DFT results

Compound, System, Functional, Remark, "O 1s core-level binding energy (CLBE, from the surface's pre-adsorption vacuum level, aligned to one measured peak) [eV]", E_B(O 1s) − E_B(substrate O 1s) [eV]
"silanol-terminated SiO2 (α-cristobalite, (101) face) with 4.9 single ≡Si–OH sites per nm²", "surface O atom (bonded to Si, and to Si of the adsorbate; 0.3 Å below the adsorbate-free surface's top heavy atom) beside the adsorbed product of the step O-H* + Si(nPr)Cl3 → O-Si(nPr)Cl2* + HCl, at a coverage of 0.61/nm²", PBEsol ΔSCF on r2SCAN+rVV10 geometries, "its lab check passed, but had no case like this; the product may have lower forms", 538.14, 0.20